| Compound | Case | Functional | Remark | Quadrupole coupling C_Q of ¹⁷O [MHz] |
|---|---|---|---|---|
| a-InGaZnO4 (cooling rate 3 K/ps) | O atom (bonded to 2 In and 2 Zn at 1.96 to 2.41 Å), defect-free, quenched sample 2 | HSE06 on r2SCAN geometries | such values missed their lab check; a learned potential made the glass | 2.58 |
| amorphous In-Ga-Zn oxide (In:Ga:Zn = 4:2:3) | O atom (bonded to 2 In and 2 Zn; 2.75 Å from the defect) at an O vacancy holding one H (charge -1; as H on metal; the missing O was bonded to 2 In and 1 Ga; nearest metals Ga at 1.7 Å, In at 2.1 Å, Zn at 2.7 Å, In at 3.4 Å and Zn at 3.5 Å) | HSE06 on r2SCAN geometries | such values missed their lab check; a learned potential made the glass; it may ionize in a larger cell; metals trap two of the electrons, and in HSE06 such forms are almost never as stable as charge +1; includes a lasting rearrangement of the glass; the sign means little, as η is near 1 | -2.37 |
| amorphous In-Ga-Zn oxide (In:Ga:Zn = 2:3:1) | O atom (bonded to 1 In and 2 Ga; 3.29 Å from the defect) at interstitial H (charge -1; as H on metal; nearest metals Zn at 1.6 Å, Ga at 1.9 Å, Zn at 2.3 Å, Ga at 2.8 Å and Ga at 3.0 Å) | HSE06 on r2SCAN geometries | such values missed their lab check; a learned potential made the glass; usually not the lowest form at this charge | 4.14 |
| amorphous In-Ga-Zn oxide (In:Ga:Zn = 2:1:1) | O atom (bonded to 2 In and 1 Ga; 3.99 Å from the defect) at an O vacancy (charge +2; the missing O was bonded to 4 In; nearest metals In at 2.1 Å, In at 2.2 Å, In at 2.6 Å, In at 2.9 Å and In at 3.5 Å) | HSE06 on r2SCAN geometries | such values missed their lab check; a learned potential made the glass | 3.67 |